Simulation summary

Compound; Space group; Method; Result
K2ScHBr6; P-1; r2SCAN+rVV10; average electron effective mass 6.40 m_e
KFe3Cl12; R3c; r2SCAN+U+rVV10; "net magnetization 0.29 T; spin polarization ratio at the Fermi level 100 %"
Cs3La2CeSe6; C2/m; HSE06; computed bandgap energy 2.89 eV
Cs2Pu2O7; C2/m; r2SCAN; net magnetization 0.22 T
CsSmMgTe3; Cmcm; r2SCAN+rVV10; average electron effective mass 0.55 m_e
SrTiIr2Al; I-4m2; r2SCAN; "closest Ir–Al contact distance 2.55 Å; closest Ti–Ir contact distance 2.55 Å; closest Sr–Ir contact distance 3.24 Å"
La2TlGe2; P4/mbm; r2SCAN; mean interband ε″ (800–2500 nm) 27
C20H14F4O4; P-1; r2SCAN+rVV10; "elastic modulus c45 0.3 GPa; elastic modulus c46 -1.6 GPa; elastic modulus c56 -0.3 GPa"
Nb5In; P4/mmm; r2SCAN; "real part of the relative permittivity at 633 nm -5.2; optical dielectric constant (imaginary part, 633 nm) 26"
La3In4Al2; C2/m; r2SCAN; "rigidity modulus 35.1 GPa; modulus of elasticity 87.3 GPa; transverse contraction ratio 0.24; mass density 6.35 g/cm^3; bulk modulus 51.5 GPa; A_U 3.1"
NaMg2CoH8; P-3m1; r2SCAN shifted to the HSE06 gap; "refractive index perpendicular to the c axis at 589 nm 1.92; refractive index n in the crystallographic c direction at λ = 589 nm 1.85"
Pd3Ge4; R-3m; r2SCAN; "CIE 1976 lightness 81; CIELAB red-green coordinate a* 0.00; b* (CIELAB color) -1; CIELAB chroma 1"
La4Ag3O4S4; I-42m; r2SCAN; "closest La–O contact distance 2.37 Å; closest Ag–S contact distance 2.60 Å"
La3Ni2Ga2; Pbcm; r2SCAN; cell volume per atom 22.4 A^3/atom
C14H14Cl2Zr; C2/c; r2SCAN+rVV10; energy separation ΔE to the next valence band 0.00 eV
Rb5Np2F12; C2/m; r2SCAN; "magnitude of the Np spin magnetic moment with spin-orbit coupling 2.90 μ_B; total spin magnetic moment with spin-orbit coupling 6.74 μB per formula unit"
Mg4Pd5Sn4; R3m; r2SCAN; "closest Mg–Pd contact distance 2.66 Å; closest Pd–Sn contact distance 2.69 Å"
FePd4ZnGa2; P4/mmm; r2SCAN; "EFG V_zz (Zn) 1.02 ×10²¹ V/m²; electric field gradient asymmetry η at the zinc nucleus 0.00; Zn quadrupolar coupling magnitude 3.00 MHz; highest nuclear quadrupole resonance frequency of zinc 0.900 MHz"
wurtz-stannite Cu2HgSiS4; -; r2SCAN; "⟨q_Bader⟩(Cu) 0.55 e; ⟨q_Bader⟩(Hg) 0.61 e; ⟨q_Bader⟩(Si) 2.62 e; ⟨q_Bader⟩(S) -1.08 e"
MnPaSeS2; P21/m; r2SCAN; "barycentre of the filled part of the Se 4p band referenced to the valence band edge E_v -3.49 eV; 3p orbital population per S atom (occupied states) 4.6; barycentre of the filled part of the S 3p band referenced to the valence band edge E_v -4.02 eV"
Na2CdThS4; P2/m; r2SCAN shifted to the HSE06 gap; "threshold energy for direct absorption of 1 per micrometer 3.52 eV; computed absorption threshold measured from the band-gap energy 0.60 eV; threshold energy for direct absorption of 10 per micrometer 3.95 eV; α_direct at λ = 589 nm 0.00 per μm; maximum theoretical PV efficiency for a 0.5-micrometer-thick absorber (direct absorption only) 1.2 %"
Sc6Te2Se; C2/m; r2SCAN; "elastic modulus c11 97.7 GPa; elastic modulus c12 56.6 GPa; elastic modulus c13 48.6 GPa; elastic modulus c22 130 GPa; elastic modulus c23 51.8 GPa; elastic modulus c33 131 GPa"
Y8Te3Se3S; R-3m; HSE06; computed band-gap energy (incl. SOC) 0.00 eV
Sr5Mg2In; Pbam; r2SCAN; "elastic modulus c11 32.3 GPa; elastic modulus c12 5.9 GPa; elastic modulus c13 10.8 GPa; elastic modulus c22 35.1 GPa; elastic modulus c23 14.8 GPa; elastic modulus c33 38.3 GPa"
Bi3InTe6; Cmc21; r2SCAN+rVV10; "conduction-band density-of-states effective mass 0.47 m_e; CB effective density of states at room temperature 8e+18 cm^-3; energy offset of the second conduction band from the first 0.08 eV; effective mass (holes) 0.53 m_e; hole density-of-states effective mass 1.4 m_e; effective density of states in the valence band at room temperature 4.2e+19 cm^-3"
Ba2GdCmO6; Fm-3m; r2SCAN; "Ba-5d N(E_F) per eV per Ba atom 0.001; Gd-5d N(E_F) per eV per Gd atom 0.036; Gd-4f N(E_F) per eV per Gd atom 0.039; Fermi-level density of states projected onto Cm 6d orbitals (eV⁻¹ per Cm atom) 0.006; Fermi-level density of states projected onto Cm 5f orbitals (eV⁻¹ per Cm atom) 0.57; O-2p N(E_F) per eV per O atom 0.14"
Rb3LaTm2S6; C2/m; r2SCAN+rVV10; cell volume per atom 27.5 A^3/atom
monoclinic manganese metavanadate; -; r2SCAN+U; mean Mn spin magnetic moment including the spin polarization it induces 5 μ_B
KCd(OCN)3; Pnma; r2SCAN; "elastic modulus c44 1.6 GPa; elastic modulus c55 10.1 GPa; elastic modulus c66 10.2 GPa"
Zr3Ru2RhGa3; P-62m; r2SCAN; "4d orbital population per Zr atom (occupied states) 2.9; DOS-weighted average of E − E_F over occupied Zr 4d states -2.31 eV; 4d orbital population per Ru atom (occupied states) 7.4; DOS-weighted average of E − E_F over occupied Ru 4d states -2.34 eV; 4d orbital population per Rh atom (occupied states) 8.3; DOS-weighted average of E − E_F over occupied Rh 4d states -2.73 eV"
BaPtAuSb2; P21/m; r2SCAN+rVV10; "unscreened Drude ħω_p 3.99 eV; minimum unscreened plasma energy over polarizations 2.88 eV; energy of the lowest-lying plasmon 12.17 eV; solar absorptance of an opaque sample 45 %; visible transmittance T_vis at a film thickness of 10 nm 34 %; hyperbolic bandwidth 0.00 eV"
Pu2ClF4; R-3m; r2SCAN+U; "CIE 1976 lightness 38; CIELAB red-green coordinate a* 0.00; b* (CIELAB color) -3; CIELAB chroma 3"